Simulation summary

crystal; symmetry; case; theory; result
Ge2Se2SnTe2; C2/m, no. 12; -; rev-vdW-DF2; electronic density of states near the Fermi level (within about 0.2 eV) 0.399 states/eV per atom
Sr3Ga2As4; C2/c; +1.6% biaxial strain in the (100) plane, other dimensions held; PBEsol; average electron effective mass 0.31 m_e
F6HfLiRb; P312, no. 149; -; PBEsol; "theoretical density 4.199 g/cm^3; nearest-neighbor distance averaged over all atoms 2.090 angstrom; unit-cell edge length a 5.403 angstrom; cell parameter along the c axis 6.021 angstrom; average distance from the Hf site to its 6 nearest neighbors 1.994 angstrom"
Ag4AuLa2Pd; P1, no. 1; P1 order with 33% unlike pairs; PBEsol; mean atomic volume 20.6 Å^3/atom